crystal, space group, case, functional, remark, substitution energy [eV]
ZrNbRuC, P-6m2, "point defect Ta_Nb, substituted fraction x = 1/8", optB88-vdW, doubtful: it includes the strain energy of another functional's geometry, -0.25
HfVS2Te2, P2/m, "point defect Sb_Te, substituted fraction x = 1/8", PET-OMat-S (machine-learned potential), doubtful: it includes the strain energy of another functional's geometry, 1.06
NiCu2Al2, R3m, "point defect In_Al (next to 6 Al and 6 Cu), substituted fraction x = 1/14", r2SCAN+rVV10, -, 1.18
RuNiCu2Al4, Amm2, "point defect Si_Al (site 1 of 2), substituted fraction x = 1/16", optB88-vdW, doubtful: it includes the strain energy of another functional's geometry, 0.94
Ca2IrGaO6, C2/m, "Al substituting for Ga, 1 in 4", DFT (PBEsol), -, -3.08
TiTaCo2Al4, P4mm, "vanadium-on-tantalum substitution, substituted fraction x = 1/4", hybrid DFT (HSE06), -, 0.29
MoP, P3m1, "point defect In_Mo, substituted fraction x = 1/18", hybrid DFT (HSE06), -, 4.55
Sc2SbSe, P-6m2, "As substituting for Sb, 1 in 12", r2SCAN+D3(BJ)-ATM, -, -0.95
BaGa3Al4, P4/mmm, "point defect Ca_Ba, substituted fraction x = 1/4", PET-OMat-S (machine-learned potential), -, 0.37
Ag2CdSiS4, Pmn21, "Zn substituting for Cd, 1 in 4", SCAN+rVV10, doubtful: it includes the strain energy of another functional's geometry, -0.20
Y5P4Sb, R-3m, "Si substituting for P (site 1 of 2), 1 in 12", BEEF-vdW, doubtful: it includes the strain energy of another functional's geometry, 2.41
MgLaPd2Ga, I-4m2, "point defect Ge_Ga, substituted fraction x = 1/5", SG4, -, -0.02
Ba2Rh3IrSn4, P-4m2, "point defect Cd_Sn (site 2 of 3), substituted fraction x = 1/16", mBEEF, doubtful: it includes the strain energy of another functional's geometry, 0.83
V4Rh4Co, I4/mmm, "point defect Pd_Rh, substituted fraction x = 1/12", hybrid DFT (HSE06), -, 0.68
In4Al3As2Sb5, Cm, "point defect Cd_Al (next to 4 Sb), substituted fraction x = 1/9", MACE-MPA-0 (machine-learned potential), -, 0.26
Ba2SrS3, P-3m1, "point defect Ca_Ba, substituted fraction x = 1/18", vdW-DF2, doubtful: it includes the strain energy of another functional's geometry, 0.28
Sc2S3, Fddd, "point defect Ga_Sc (site 2 of 2), substituted fraction x = 1/16", DFT (r2SCAN), -, 4.56
CaNiGe, P4/nmm, "point defect Ga_Ge, substituted fraction x = 1/8", DFT (PBEsol), -, 0.41
Li2CoGeS4, Pc, "P substituting for S (site 1 of 4), 1 in 16", DFT (PBEsol), doubtful: the cell isn't fully relaxed, 1.95
Rb2Sb2SSe3, P1, "point defect As_Se (site 1 of 3), substituted fraction x = 1/12", hybrid DFT (HSE06), -, 1.86
KSn2I5, Fmmm, "point defect In_Sn, substituted fraction x = 1/8", PET-MAD-S 1.6 (machine-learned potential), -, 0.17
Mg8Ga, I4/mmm, "point defect Cd_Ga, substituted fraction x = 1/8", DFT (r2SCAN), -, 0.10
hexagonal MoSi2, -, "point defect Mn_Si, substituted fraction x = 1/18", MACE-MPA-0 (machine-learned potential), -, 1.23
IrNiSi4, R-3m, "point defect Ge_Si (4-fold site), substituted fraction x = 1/16", DFT (r2SCAN), -, 0.67